First-principles data

formula, space group, system, functional, remark, work function φ [eV]
CaY3(10-11) slab, "P6_3/mmc, #194", 8.5 Å film, MGGAC, -, 3.11
MoRuAl4, Cmmm, "(100) surface, 6.8 Å film", r2SCAN, -, 4.39
chromium diphosphide (CrP2), "C2/m, #12", "(100)-oriented surface, 10.6 Å film", LDA, -, 4.87
Se10Sn3Ti2, "C2/m, #12", "two-dimensional (2D) nanosheet, 1 layer", rVV10, -, 5.93
CoW(10-10) slab, "P6_3/mmc, #194", 8.3 Å film, r2SCAN, -, 4.84
MgMnSi, P4/nmm, "(100) surface, 7.6 Å film", BEEF-vdW, -, 4.46
Pd5Zn2Si, Pbam, "(100) surface, 8.1 Å film", r2SCAN, -, 4.46
Ag2Al2Co(11-20) slab, "R3m, #160", 4.2 Å film, PBEsol, -, 4.40
AgMg6Rh(100) slab, "I4/mmm, #139", 11.4 Å film, rev-vdW-DF2, -, 4.14
Ga2S2Te, -, "Bi substitutional on Te (Bi_Te) in a sheet, 1 in 12", HSE12s, -, 5.36
nickel monosilicide (NiSi), -, "film with its surfaces parallel to the (001) planes, about 11 Å thick, with Hf for the outermost Ni", r2SCAN, -, 4.31
AgAlLa4Zn2(10-10) slab, "R-3m, #166", 4.6 Å film, HSE06, -, 2.79
LaO2SbY(100) slab, "I4mm, #107", 5.9 Å film, r2SCAN, -, 3.04
HfN4NbTa2(11-20) slab, "P3m1, #156", 6.0 Å film, r2SCAN, -, 4.02
AlCa2Si(010) slab, "Amm2, #38", 15.5 Å film, HSE06, -, 3.39
Cl2O2Os, "I4/mmm, #139", "two-dimensional (2D) nanosheet, 1 layer", rMS-RPBEl, doubtful, 6.96
Pd2B, Pnnm, "(001) surface, 4.7 Å film", HSE06, -, 4.69
InSbSe2(11-20) slab, "R-3m, #166", 10.4 Å film, TASK, -, 3.72
Au3Pd4Ti4(101) slab, "I4/mmm, #139", 9.9 Å film, r2SCAN, -, 3.90
Au2PdSb2Sn2(110) slab, "C2/m, #12", 11.8 Å film, HSE06, -, 4.47
CoCu2Ni(11-20) slab, "R3m, #160", 7.4 Å film, PBEsol, -, 4.49
AlTaTi(10-10) slab, "P6_3/mmc, #194", 7.9 Å film, HSE06, -, 3.94
Au4PtSc5(110) slab, "P4/mmm, #123", 4.7 Å film, PBEsol, -, 3.71
CuNiTa(11-20) slab, "P-6m2, #187", 8.3 Å film, rMS-RPBEl, -, 4.59